With ωB97M-V/SMD//B3LYP-D4, we obtain for the aqueous cleavage of the In-O bond of In(OH)2(H2O)-OSn(OH)3 (a cluster model of an oxide of In, Ga, Zn or Sn, such as IGZO or ITO) by OH⁻ (3 extra explicit H2O, [etchant] = 1 M, hydrolysis pathway) (remark: this method missed its lab check; the change with temperature is unreliable; the metal has fewer neighbors than in many solids, so may react far more easily than its film; the metal may hold too few waters; ωB97M-V's barriers on metals are below measured ones; forms with a further bridge, which can be much lower, were left out) an effective activation Gibbs energy at 80 °C (maximum rise above the lowest preceding minimum, reactants included) of 40.8 kJ mol⁻¹ and a log10 of the per-bond transition state theory rate in s⁻¹ at 80 °C in 1 M etchant of 6.8.

Calculations on the cleavage of the Ga–P bond by aqueous OH⁻ in the Ga(OH)2(H2O)-PH2 cluster model of GaP (3 extra explicit H2O, [etchant] = 1 M, hydrolysis pathway) with ωB97M-V/SMD//B3LYP-D4 (remark: this method missed its lab check; the change with temperature is unreliable; the metal has fewer neighbors than in many solids, so may react far more easily than its film; the metal may hold too few waters; ωB97M-V's barriers on metals are below measured ones) yield an effective activation Gibbs energy at 80 °C (maximum rise above the lowest preceding minimum, reactants included) of 89.0 kJ mol⁻¹ and a log10 of the per-bond transition state theory rate in s⁻¹ at 80 °C in 1 M etchant of -0.3.

Calculations on the aqueous cleavage of the Ti-N bond of Ti(OH)3-NHTi(OH)3 (a cluster model of the oxidised surface of a nitride of Ti) by H2PO4⁻ (3 further explicit waters, etchant at 1 mol/L, a path on which the metal first binds the new group) with ωB97M-V/SMD//B3LYP-D4 (remark: this method missed its lab check; the change with temperature is unreliable; the metal has fewer neighbors than in many solids, so may react far more easily than its film; the metal may hold too few waters; ωB97M-V's barriers on metals are below measured ones; forms with a further bridge, which can be much lower, were left out) yield an effective activation Gibbs energy at 80 °C (maximum rise above the lowest preceding minimum, reactants included) of 33.3 kJ mol⁻¹, a log10 of the per-bond transition state theory rate in s⁻¹ at 80 °C in 1 M etchant of 7.9, an effective activation Gibbs energy at 160 °C (maximum rise above the lowest preceding minimum, reactants included) of 32.5 kJ mol⁻¹ and a log10 of the per-bond transition state theory rate in s⁻¹ at 160 °C in 1 M etchant of 9.0.

Calculations on aqueous-phase scission of the scandium–oxygen bond in ScF2(H2O)-OSc(OH)2(H2O) (a molecular model for Sc2O3) by the F⁻ ion (3 additional explicit waters, etchant concentration 1 mol/L, via initial coordination of the entering group to the metal) with ωB97M-V/SMD//B3LYP-D4 (remark: this method missed its lab check; the change with temperature is unreliable; the metal has fewer neighbors than in many solids, so may react far more easily than its film; the metal may hold too few waters; ωB97M-V's barriers on metals are below measured ones; forms with a further bridge, which can be much lower, were left out) yield an effective activation Gibbs energy at 80 °C (maximum rise above the lowest preceding minimum, reactants included) of 55.6 kJ mol⁻¹ and a log10 of the per-bond transition state theory rate in s⁻¹ at 80 °C in 1 M etchant of 4.6.